When the 84 O atoms in gallium zinc oxide (amorphous, 1 Ga per 2 Zn) (pristine structure from quench run 3) is calculated with r²SCAN (remark: not checked against measurements; a learned potential made the glass), the rms deviation of per-atom initial-state O 1s shifts from their mean is 0.42 eV, the lowest initial-state O 1s BE shift relative to the site average is -0.94 eV and the highest initial-state O 1s core-level shift (CLS) with respect to the atoms' mean binding energy is 0.91 eV.